DFT-PBE predicts that the (110) surface of MoCoSi (F-43m) (9.8 Å film) has a maximum local spin moment of 0.041 μB.
DFT-PBE predicts that rhombohedral MnCoSn2O6 (#146) (remark: not the ground state) has a maximum local spin moment of 3.945 μB.
DFT-PBEsol predicts that the (11-20) face of trigonal NiP2O6 (#162) (film thickness 9.0 Å) (remark: not the ground state) has a maximum local spin moment of 1.612 μB.
DFT-PBEsol gives the (11-20) face of rhombohedral MgNiO2 (#166) (film thickness 7.4 Å) a maximum local spin moment of 1.475 μB.
DFT-PBEsol predicts that the (110) surface of CoRu (P4/mmm) (7.2 Å film) (remark: doubtful) has a maximum local spin moment of 0.952 μB.
HSE03 gives spinel Co2SiO4 a maximum local spin moment of 2.666 μB. As measured, Co2SiO4 (Pnma) has an ordered moment of 3.35 μB (single crystal, for Co, 2.5 K, Co2 (4c) site, neutron diffraction).
RPBE predicts that a neutral Si monovacancy (VSi) in hexagonal ordered Ge1.5Si1.5N4 (#174) (periodic cell with 28 atoms) has a maximum local spin moment of 0.356 μB.
DFT-PBEsol gives a neutral Rh monovacancy (VRh) in B2 ScRh (periodic cell with 32 atoms) a maximum local spin moment of 0.029 μB.
PBE+U gives the (1 0 0) face of orthorhombic TiVO4 (#31) (film thickness 5.6 Å) a maximum local spin moment of 0.976 μB.
hybrid DFT (HSE06) gives monoclinic Na2CuF4 (#14) a maximum local spin moment of 0.810 μB.
DFT-PBE gives the (11-20) face of trigonal EuAl2Si2 (#164) (film thickness 6.3 Å) a maximum local spin moment of 6.589 μB.
DFT-PBE predicts that the (1 1 0) face of orthorhombic CoPtAuCu (#25) (film thickness 6.7 Å) has a maximum local spin moment of 2.027 μB.